DFT results

gas-phase reaction SiH4 + H2S → SiH3(SH) + H2 by ωB97M(2)//PBE0-D3(BJ) (remark: not checked against measurements) => enthalpy of reaction at 298 K -34.5 kJ mol⁻¹
gas-phase reaction ScEt3 + NH3 → ScEt2(NH2) + C2H6 by CCSD(T)//PBE0-D3(BJ) (remark: not checked against measurements) => enthalpy of reaction at 298 K -123.4 kJ mol⁻¹
gas-phase reaction SiMe3(OiPr) → SiHMe3 + Me2CO by r²SCAN-D4//PBE0-D3(BJ) (remark: not checked against measurements) => enthalpy of reaction at 298 K 152.2 kJ mol⁻¹
ligand-exchange pathway from TiF4 + SiCl4 to TiClF3 + SiCl3F in the gas phase by r²SCAN-D4//ωB97X-D3(BJ) (remark: not checked against measurements) => ΔH_rxn at 298 K -26.9 kJ mol⁻¹
gas-phase reaction NbF5 + H2 → NbHF4 + HF by PBE0-D3(BJ) (remark: not checked against measurements) => enthalpy of reaction at 298 K 146.6 kJ mol⁻¹, ΔS(298 K, 1 bar) for the reaction 33 J/(mol K)
gas-phase reaction Ni(tmeda)Cl2 → Ni(CH3N(CH2)CH2CH2N(CH3)CH3)Cl + HCl, tmeda: tetramethylethylenediamine by CCSD(T)//PBE0-D3(BJ) (remark: not checked against measurements; the program warned about an electronic state; a ground state's spin is unsure) => enthalpy of reaction at 298 K 239.1 kJ mol⁻¹
the gas-phase reaction SbH2Me → SbH + CH4 by CCSD(T)//PBE0-D3(BJ) (remark: not checked against measurements) => enthalpy of reaction at 298 K 57.5 kJ mol⁻¹
ligand-exchange pathway from Zn(CH3)2 + AlCl3 to Zn(CH3)Cl + Al(CH3)Cl2 in the gas phase by CCSD(T)//ωB97X-D3(BJ) (remark: not checked against measurements) => ΔH_rxn at 298 K -14.0 kJ mol⁻¹